According to r2SCAN+rVV10, a loss peak (mostly the O-H stretch of hydrogen-bonded OH bonded to Si) in the infrared difference spectrum (after less before, reacting groups only, field normal to the surface, 20 cm-1 line width) of the step O-Hf(C5H5)(OH)2* + H2O → O-Hf(OH)3* + CpH (earlier: HfCp(NMe2)3 binds at O-H and loses NMe2 as HNMe2, then H2O replaces the grafted group's NMe2 with OH, releasing HNMe2 (twice)) on α-cristobalite SiO2(101) surface with 4.9 single silanol groups per nm² (computational cell 1.6 nm² in area) (remark: not checked against measurements; the product may have lower forms) has a decrease in IR intensity per cell (single-line equivalent, matched by peak height) of 240 km/mol.